First-principles data

NbPtSi (space group Pnma) / HSE06 / density of electronic states g(E) within roughly 0.4 eV on either side of the Fermi level 0.411 states/eV per atom
IrCoTa (space group Pmmm, no. 47), SL with (m, n) = (1, 1) / PBEsol / density of electronic states g(E) within roughly 0.4 eV on either side of the Fermi level 0.617 states/eV per atom
aluminum antimonide (AlSb) (space group P63/mmc, no. 194) / r²SCAN+D3(BJ) / density of electronic states g(E) within roughly 0.4 eV on either side of the Fermi level 0.319 states/eV per atom
ScZr3P2 (space group I4mm) / PBEsol / density of electronic states g(E) within roughly 0.4 eV on either side of the Fermi level 0.574 states/eV per atom
3R-niobium diselenide / rev-vdW-DF2 / density of electronic states g(E) within roughly 0.4 eV on either side of the Fermi level 0.746 states/eV per atom / G_Hill 24.06 GPa / E_VRH 61.07 GPa / elastic stiffness coefficient c11 140.0 GPa / elastic stiffness coefficient c12 46.28 GPa / elastic stiffness coefficient c13 11.34 GPa
FeN2 (space group Pnnm) / PBEsol / density of electronic states g(E) within roughly 0.4 eV on either side of the Fermi level 0.897 states/eV per atom
Zr3Hf3N2 (space group R-3, no. 148), SL with (m, n) = (2, 2) / PBEsol / density of electronic states g(E) within roughly 0.4 eV on either side of the Fermi level 0.726 states/eV per atom
PdTeSe (space group P3m1, no. 156), SL with (m, n) = (3, 3) / r²SCAN+D3(BJ)+SOC / density of electronic states g(E) within roughly 0.4 eV on either side of the Fermi level 0.458 states/eV per atom
CuAl2-type Ta2Ni (space group I4/mcm) / SCAN+rVV10 / density of electronic states g(E) within roughly 0.4 eV on either side of the Fermi level 0.844 states/eV per atom
InAu2Ba2 (space group Immm, no. 71) / r2SCAN / density of electronic states g(E) within roughly 0.4 eV on either side of the Fermi level 0.588 states/eV per atom
NiMnZr8 (space group C2/m, no. 12), SL with (m, n) = (1, 1) / LDA / density of electronic states g(E) within roughly 0.4 eV on either side of the Fermi level 1.244 states/eV per atom
ScCu2Ag2Sn (space group Imm2), 1 + 1 superlattice / r2SCAN / density of electronic states g(E) within roughly 0.4 eV on either side of the Fermi level 0.529 states/eV per atom
MnP-type IrSi (space group Pnma) / PBEsol / density of electronic states g(E) within roughly 0.4 eV on either side of the Fermi level 0.428 states/eV per atom
BaNiS3 (space group P63/mmc) / LDA (remark: doubtful: the average over energy may be far from the value at the Fermi level itself, and can even change the other way) / density of electronic states g(E) within roughly 0.4 eV on either side of the Fermi level 0.516 states/eV per atom
CrVB2 (space group Amm2, no. 38), SL with (m, n) = (1, 1) / LAK / density of electronic states g(E) within roughly 0.4 eV on either side of the Fermi level 0.476 states/eV per atom
Nb6GeSb (space group Pm-3, no. 200), SL with (m, n) = (1, 1) / r2SCAN / density of electronic states g(E) within roughly 0.4 eV on either side of the Fermi level 0.952 states/eV per atom